Simulation summary

- CoNi2Ge [P4/mmm]: GGA-PBEsol magnetocrystalline anisotropy energy density (positive for an easy axis) 1.023 MJ/m³, orbital magnetic moment of the most magnetic element 0.051 Bohr magnetons, Poisson's ratio from the Hill-averaged bulk and shear moduli 0.295, longitudinal sound speed in the polycrystalline material 6.171 km/s, polycrystalline transverse sound velocity 3.328 km/s, Debye characteristic temperature from elastic data 498.8 K
- NiIrCo2 [P4/mmm, no. 123]: GGA-PBEsol magnetocrystalline anisotropy energy density (positive for an easy axis) -1.948 MJ/m³, orbital magnetic moment of the most magnetic element 0.089 Bohr magnetons, Poisson's ratio from the Hill-averaged bulk and shear moduli 0.273, longitudinal sound speed in the polycrystalline material 5.567 km/s, polycrystalline transverse sound velocity 3.112 km/s, Debye characteristic temperature from elastic data 458.2 K
- GaCoSc2 [P4/mmm, no. 123]: GGA-PBEsol magnetocrystalline anisotropy energy density (positive for an easy axis) 0.018 MJ/m³, orbital magnetic moment of the most magnetic element 0.035 Bohr magnetons, Poisson's ratio from the Hill-averaged bulk and shear moduli 0.289, longitudinal sound speed in the polycrystalline material 5.517 km/s, polycrystalline transverse sound velocity 3.005 km/s, Debye characteristic temperature from elastic data 392.1 K
- Fe2Pd3Ni3 [Pmmm]: GGA-PBEsol magnetocrystalline anisotropy energy density (positive for an easy axis) 0.215 MJ/m³, orbital magnetic moment of the most magnetic element 0.062 Bohr magnetons, Poisson's ratio from the Hill-averaged bulk and shear moduli 0.310, longitudinal sound speed in the polycrystalline material 5.690 km/s, polycrystalline transverse sound velocity 2.988 km/s, Debye characteristic temperature from elastic data 430.3 K
- AlFe2Mn [P4/mmm, no. 123]: DFT-LDA magnetocrystalline anisotropy energy density (positive for an easy axis) -0.312 MJ/m³, orbital magnetic moment of the most magnetic element 0.015 Bohr magnetons, Poisson's ratio from the Hill-averaged bulk and shear moduli 0.368
- Sc2CoAl [P4/mmm]: GGA-PBEsol magnetocrystalline anisotropy energy density (positive for an easy axis) 0.029 MJ/m³, orbital magnetic moment of the most magnetic element 0.036 Bohr magnetons, Poisson's ratio from the Hill-averaged bulk and shear moduli 0.282, longitudinal sound speed in the polycrystalline material 6.079 km/s, polycrystalline transverse sound velocity 3.351 km/s, Debye characteristic temperature from elastic data 433.5 K